Computed values

ωB97M-V//ωB97X-D3(BJ) run on fragmentation pathway [PO₂(OH)]⁺ → PO(OH) + [O]⁺ (gas phase) (remark: not checked against measurements) finished: dissociation energy at 0 K = 6.70 eV
HSE06 on r2SCAN+rVV10 geometries run on 180° domain boundary on (31-40) in wurtzite ZnS, IDB* wall with one kink per 3.5 unit cells, moving by kink propagation (remark: not checked against measurements; small changes of the gap are unreliable) finished: calculated Eg (of a single domain, on the supercell's k-mesh) = 3.35 eV, calculated Eg (with the walls, on the supercell's k-mesh) = 3.39 eV, valence band maximum relative to that of a single domain = 0.00 eV, conduction-band edge shift relative to a single domain = 0.03 eV